Computed values

crystal & space group & case & theory & result & experiment \\
\hline
AlY3C3 & Pnma, orthorhombic & - & r²SCAN & magnetic moment 0.00 μB per atom & - \\
clinopyroxene zinc metasilicate & - & - & the study of doping limits (r2SCAN, against HSE06's band edges) & E_CBM − E_pin for n-type doping 0.71 eV & - \\
TiLi2N2 & I4_1/acd, tetragonal & - & r²SCAN & magnetic moment 0.00 μB per atom & - \\
Pd5Nb5Te2 & P-4m2, tetragonal & - & r²SCAN & D_calc 8.73 g/cm3; E_hull (compound itself excluded from the hull) 105 meV atom⁻¹; cohesive energy of the solid 5.11 eV atom⁻¹; electronic density of states at the Fermi level N(E_F) 0.69 per eV per atom & - \\
Zn3AsTe2 & P6_3mc, hexagonal & (0001) facet & r2SCAN+rVV10 & γ_surf 0.38 J/m2 & - \\
ditantalum boride & I4/m, tetragonal & - & r²SCAN & calculated bandgap energy 0.00 eV & Ta2B (C16 (Al2Cu type), I4/mcm): band gap = 0 eV (a metal, no gap) \\
Nb9O & Im-3m, cubic & (3 1 0) facet & r²SCAN & γ_surf 2.37 J/m2 & - \\
cesium tin chloride & Pna2_1, orthorhombic & - & r2SCAN+rVV10 & ΔH_f -1.71 eV atom⁻¹ & - \\